- orthorhombic YCoIn$_2$ in Cmcm, #63: GGA-PBEsol formation energy -0.35 eV per atom
- rhombohedral Al$_3$B$_2$P$_4$Sb in R3m, #160, lattice parameters set to Al$_3$B$_2$As$_4$Sb values: HSE electronic density of states near the Fermi level (within about 0.2 eV) 0.078 states/eV per atom
- tetragonal Mg$_2$SiSe$_4$ in I$\bar{4}$2m, #121: GGA-PBEsol (remark: without LO-TO splitting) highest phonon wavenumber at q = 0 (without LO–TO splitting) 431 cm⁻¹
- CoMo3 in Immm: SevenNet-l3i5 (machine-learned potential) G$_{Hill}$ 42.75 GPa, polycrystalline Young's modulus (Hill) 121.1 GPa, isotropic Poisson ratio (VRH) 0.416, v$_L$ (polycrystal) 5.508 km/s, S-wave velocity of the polycrystalline material 2.087 km/s, Debye characteristic temperature from elastic data 288.0 K